First-principles data

Formula	Space group	System	Method	Remark	Result
B2 AlRu	-	Cd(Ru) center	DFT-PBEsol	not checked against measurements	relaxation volume 6.0 Å3; formation energy sensitivity to equibiaxial tensile strain in the (001) plane, ∂E_form/∂ε -87 meV/%; slope of defect formation energy vs. axial tensile strain, uniaxial stress in the [100] direction -29 meV/%
Al atom dissolved interstitially in amorphous Si2N2O	-	charge +1, Fermi level at mid-gap, mean over cells' lowest sites	DFT (r2SCAN)	not checked against measurements; a learned potential made the glass; the guest binds to a flaw of the glass in some cells; the glass settled further in some cells	insertion energy relative to bulk Al -0.09 eV; E_sol (ref. free Al atom) -3.68 eV
GaN(0001) surface precovered with 3/4 ML OH and 1/4 ML H2O atop Ga, with 1.9 HF per nm² then adsorbed	-	removal of one surface atom as NH3(g), 1.05 nm² cell	HSE06//r2SCAN+rVV10	not checked against measurements; an upper bound; the polar slab has an unscreened field; the starting surface has a lower form	removal energy at the easiest site found, with any ligands taken from the surface 2.21 eV
gas-phase dissociative ionization e⁻ + AuMe(N2) → AuMe + N2⁺ + 2 e⁻	-	-	r2SCAN-D4//ωB97X-D3(BJ)	not checked against measurements	0 K thermochemical limit for the reaction 16.30 eV
elementary step CHNH* → CH* + NH* on NiSi(111) with mixed Ni/Si termination	-	-	RPBE//rev-vdW-DF2	-	barrier height from the adsorbed reactant to the transition state 1.06 eV
Mg-Ta co-doped wurtzite AlN with 16.7% Mg and 8.33% Ta on the cation sites	-	(0001) film at +1% biaxial strain, one quasi-random Al36Mg8Ta4N48 cell	DFT (r2SCAN)	the same calculation in r2SCAN+rVV10 missed its lab check	electromechanical coupling coefficient k_t² 14.2 %
polar o-phase (Pca21) ZrO2 (100) film with 6 layers of metal ions and vacuum on both sides	-	polar axis c, at -3% biaxial strain, bare	one-shot HSE06 on r2SCAN+rVV10 orbitals and geometries	not checked against measurements; the k-mesh can miss a band edge	ionisation potential averaged over the two faces 8.62 eV; electron affinity referenced to the mean vacuum level of the two surfaces 3.19 eV; calculated bandgap (counting any surface states) 5.4 eV
gas-phase protolysis Rh(C2H4)2Cp + CH3OH → Rh(C2H4)2(CH3O) + CpH	-	-	ωB97X-D3(BJ)	-	reacting Rh-C bond length in reactant 1 2.20 Å; Rh–C Mayer bond order in the first reactant (reacting bond) 1.83; first reactant's Hirshfeld charge on rhodium 0.37 e; reacting H-O bond distance in reactant 2 0.96 Å; Mayer bond order in reactant 2 of the H–O bond involved in the reaction 0.98
(101) surface of α-cristobalite SiO2 with a single-silanol density of 4.9 nm⁻²	-	etch step (*O)3Ge(OH) + HF(g) → (*O)3GeF + H2O(g) (HF replacing OH; Ge in place of the reacting Si atom), 1.63 nm² cell	HSE06-D3(BJ)//r2SCAN+rVV10	-	calculated thin-slab energy gap before the reaction step, taking surface states into account 7.52 eV; slab valence band maximum (VBM) including surface states, relative to vacuum, before reaction -9.22 eV; pre-reaction lowest unoccupied energy level of the slab with respect to vacuum -1.70 eV; calculated HOMO–LUMO gap of the thin slab at the transition state, including surface states 7.28 eV; calculated HOMO–LUMO gap of the thin slab after the step (including surface states, any gaseous product removed) 7.53 eV; vacuum-referenced energy of the slab's highest occupied state after reaction and desorption of any volatile product -9.20 eV
fluorinated α-Al2O3 (0001) surface with an F coverage of 10.2 nm⁻²	-	reaction Al(TMEDA)* + 3 F* → Al vacancy + AlF3(TMEDA)(g) (TMEDA = tetramethylethylenediamine) at a top Al atom (originally bonded to 3 F and 3 O), in a rebuilt form of the surface, 1.37 nm² cell	r2SCAN+rVV10	not checked against measurements; the starting site has a lower form; the surface has many rebuilt forms, and lower ones may exist	energy change on desorption of the etch product 4.98 eV
supported Ir_6 cluster on bare TaC(100)	-	lowest form found, unreacted with the surface	DFT-PBEsol	the same calculation in r2SCAN+rVV10 missed its lab check; a larger cell may hold a lower, longer shape	reaction energy for cluster(N) → cluster(N−1) + isolated adatom, all adsorbed 0.93 eV
ZrClF3···Al(CH3)2F product complex formed by gas-phase ligand exchange between ZrF4 and Al(CH3)2Cl	-	singlet	ωB97X-D3(BJ)	-	Al-F bond distance (bond that forms during the reaction) 1.83 Å; aluminum-fluorine bond order from Mayer analysis for the bond that the reaction forms 0.56
cubic HfN	Fm-3m	Ta(Hf) center	DFT (r2SCAN)	-	partial charge on tantalum from Bader analysis 1.70 e; μ(Ta) 0.0 μB; relaxation volume -2.0 Å3; shortest tantalum-nitrogen distance 2.28 Å
clean Ru(0001)	-	reaction Hf(MeCp)2Me(OMe) → C14H19HfO* + H* (by C-H scission; Hf(MeCp)2Me(OMe) = methoxo(methyl)bis(methylcyclopentadienyl)hafnium) at a full inhibitor layer of 3-hexyne (bound by hexyne → C6H9* + ½ H2; 3.2 per nm²), 1.57 nm² cell, gas at 10 Pa	transition-state theory on optB88-vdW//r2SCAN+rVV10	not checked against measurements; with estimated vibrations	Arrhenius activation energy for reaction from the adsorbed state (250 °C) 2.01 eV; log10[k(250 °C)/s⁻¹] for the adsorbed precursor state reacting -8.9; log10 of the reactive sticking probability at 250 °C -19.7
aqueous Si-Ge scission with HF2⁻ as the etching species (Si(GeH3)2F-GeH3 cluster for SiGe)	-	3 further explicit waters, etchant at 1 mol/L, associative path	r2SCAN-D4/SMD//B3LYP-D4	this method missed its lab check; rough, as its top isn't a saddle; ωB97M-V's barriers for Ge and SiGe are far above those from measured etch rates	maximum Gibbs energy rise from the reactants or any minimum to a later transition state at 25 °C 63.1 kJ mol⁻¹; log10 of the pseudo-first-order Eyring rate constant per bond in s⁻¹ at 25 °C and 1 mol/L etchant 1.7
rhombohedral GaInO4Zn	R3m	Y(Zn) center, ordered model, charge +1, no free-carrier scattering, 1e20 defects/cm³, averaged over directions	HSE06 (partly with r2SCAN force constants) + T-matrix and Boltzmann transport	the same calculation in r2SCAN missed its lab check on dopants that give free carriers; the real, disordered material conducts heat much less well	lattice thermal conductivity κL at room temperature in the mass-only approximation for defect scattering 24.7 W/(m·K)
dissociation of CH2N* into CH2* and N* on the Si-terminated TiSi(210) surface (lattice parameters b < c < a)	-	-	harmonic transition-state theory on RPBE//rev-vdW-DF2	-	log10(k1/s⁻¹), forward step, T = 200 °C -2.9; log10(k1/s⁻¹), forward step, T = 300 °C -0.1; log10(k1/s⁻¹), forward step, T = 400 °C 1.9; log₁₀(k_−1/s⁻¹), reverse step, per site with θ = 1 for each reacting adsorbate, T = 300 °C -3.3
IrO2	P42/mnm	(110) top surface, current in that plane and perpendicular to [001], single crystal with fully diffuse surfaces	r2SCAN + a Boltzmann size-effect model	not checked against measurements; its bulk resistivity comes from a calculation that missed its lab check	295 K resistivity of a square nanowire, 5 nm × 5 nm cross-section 23.1 uOhm cm; 295 K resistivity of a square nanowire, 10 nm × 10 nm cross-section 15.0 uOhm cm; 295 K resistivity of a square nanowire, 20 nm × 20 nm cross-section 10.9 uOhm cm
product complex of the gas-phase reaction RuCp2 + SiH(OSiH3)3 → RuHCp + Si(OSiH3)3(cyclo[CHCHCHCHCH])	-	singlet; second reactant: a molecular model of a hydride; surface modeled: silica	PBE0-D3(BJ)//ωB97X-D3(BJ)	not checked against measurements	relative enthalpy ΔH at 298 K (isolated reactants taken as zero) 45.3 kJ mol⁻¹
first transition state in the aqueous cleavage of the Si-N bond of Si(NH2)F2-N(SiH3)2 (a cluster model of silicon nitride) by HF with H3O⁺	-	3 further explicit waters, etchant at 1 mol/L, its parts already together, associative path; at this point: Si-F forms and H transfer	ωB97M-V/SMD//B3LYP-D4	-	Wiberg bond order between the central Si and the leaving N 0.87; intrinsic atomic orbital (IAO) charge on the Si center 2.01 e; q_IAO(leaving N) -1.34 e
reaction Rh(CH3C(O)CHC(CH2)O)(cod)* → Rh(cod)* + CH3C(O)CHC(CH2)O* on Rh(211)	-	cod: 1,5-cyclooctadiene	harmonic transition-state theory on rev-vdW-DF2	this method missed its lab check on barriers	log10(k1/s⁻¹), forward step, T = 200 °C 5.1; log10(k1/s⁻¹), forward step, T = 300 °C 6.5; log10(k1/s⁻¹), forward step, T = 400 °C 7.4; log₁₀(k_−1/s⁻¹), reverse step, per site with θ = 1 for each reacting adsorbate, T = 300 °C 1.8
As substitutional at the In site of freestanding single-layer InSe	-	-	dielectric-dependent range-separated hybrid r2SCAN	a charge is only barely stable	stable defect charge q (EF = midgap) 0.00 e; q_max (stable charge states) 2 e; most negative stable charge state -2 e
third transition state in the aqueous cleavage of the Si-O bond of Si(OH)2-O in the ring Si(OH)2O(SiH2O)4 (a cluster model of SiO2) by water (helped by H3PO4)	-	3 further explicit waters, etchant at 1 mol/L, associative path; at this point: Si-O breaks and H transfer	B3LYP-D4/C-PCM	-	d(Si–O) for the bond to the leaving group 1.969 Å; magnitude of the unstable-mode frequency 498 cm⁻¹
rutile TiO2/SnO2 (110) superlattice	-	1 and 3 cation planes in turn, stress-free, space group Pm, the ideal rutile cell's axes a ≤ b, single domain at 0 K and fixed strain	r2SCAN+rVV10 with PBEsol's Born charges and ε∞	this method missed its lab check; undoped rutile TiO2 comes out much too soft	directionally averaged static relative permittivity εr 27.6; out-of-plane static dielectric constant 15.8; static dielectric tensor component εaa 16.8; b-axis static dielectric constant 16.8; static dielectric constant along c 49.2
P on In's site near the interface of HfO2 on In-terminated InP(001)	-	3.6 Å into the InP from interface 1, the upper cation-terminated (001) face of InP against HfO2, at a site bonded to 4 P	HISS	one site in one model; shallow levels aren't counted; includes a wider rearrangement of the stack; its depth differs with its charge	lowest-energy charge state with the Fermi level at the InP valence band edge 2 e; lowest-energy charge state with the Fermi level at the InP CBM 0.00 e
cubic C	Fd-3m	Va(C)-N(C), charge -1, spin 1, about C3v symmetry, nucleus: C with 3 C at 1.49 to 1.50 Å, with the most spin, mean of 3 alike	hybrid DFT (HSE06)	-	isotropic ¹³C hyperfine coupling constant 137 MHz; axial component b of the carbon-13 hyperfine tensor (A∥ = a + 2b) 27.8 MHz; atomic spin population (Voronoi partitioning) 0.522 electrons; s-orbital spin population in the atom's PAW sphere 0.047 electrons; p-orbital spin population in the atom's PAW sphere 0.306 electrons
OH⁻-induced rupture of the Si–C bond of Si(OH)2F-CH2SiH3 (a molecular model of SiC or SiCO) in aqueous media	-	3 further explicit waters, etchant at 1 mol/L, associative path	PBE0-D3(BJ)/SMD//B3LYP-D4	this method missed its lab check	maximum Gibbs energy rise from the reactants or any minimum to a later transition state at 25 °C 116.3 kJ mol⁻¹; log10 of the pseudo-first-order Eyring rate constant per bond in s⁻¹ at 25 °C and 1 mol/L etchant -7.6
reaction of HF with SiH2(NH2)(NHSiH3) in water to give SiH2F(NH2) and SiH3(NH2)	-	undissociated molecules at 1 mol/L in pure water, no explicit solvent	ωB97M-V/SMD//B3LYP-D4	checked against only a few measurements; the continuum hydrates HF too weakly	ΔG_rxn at 25 °C -79.4 kJ mol⁻¹; ΔrE (electronic) -75.1 kJ mol⁻¹
aqueous HF2⁻ etch step on SiN_x (cage cluster Si4(NH)6, Si-N bond broken at corner Si(NH2)-NH, other corners H-passivated)	-	3 further explicit waters, etchant at 1 mol/L, an alternative to the lowest path found, associative path	r2SCAN-D4/SMD//B3LYP-D4	this method missed its lab check; ωB97M-V's Si-N barriers are far below those from measured etch rates	maximum Gibbs energy rise from the reactants or any minimum to a later transition state at 25 °C 36.1 kJ mol⁻¹
amorphous 1:3:6 indium-gallium-zinc oxide	-	O atom (neighbours Zn at 1.91 Å (which has 3 O), Zn at 2.00 Å (5 O), Zn at 2.01 Å (3 O), Zn at 2.14 Å (4 O); 2.72 Å from the defect) at an O vacancy holding two H (charge 0; as two H on metals; the missing O was bonded to 1 In, 1 Ga and 2 Zn; nearest metals Ga at 1.8 Å, Zn at 1.8 Å, Zn at 2.5 Å, In at 2.9 Å and Zn at 3.5 Å)	r2SCAN ΔSCF	not checked against measurements; a learned potential made the glass; includes a lasting rearrangement of the glass	O 1s BE shift vs. mean O BE of the defect-free film -0.05 eV
single Si vacancy in the near-interface region of SiO2 on (110)-oriented Si	-	6.7 Å into the Si from interface 1, at a site bonded to 4 Si, Fermi level at the VBM of Si, against Si	DFT (r2SCAN)	one site in one model; a nearby site is lower; a lower state of another sort isn't counted; not checked against measurements	E^f (q = +2) 4.30 eV; E^f (q = -2) 5.16 eV
hexagonal Si3Ti5	P63/mcm	sodium impurity atoms dissolved, rich limits set by the pure elements or spontaneous vacancies, ignoring other compounds	RPBE on r2SCAN geometries	not checked against measurements	equilibrium activation energy for diffusion by the interstitial mechanism, relative to its most stable site (Ti-rich limit) 1.55 eV; equilibrium activation energy for diffusion by the interstitial mechanism, relative to its most stable site (Si-rich limit) 2.76 eV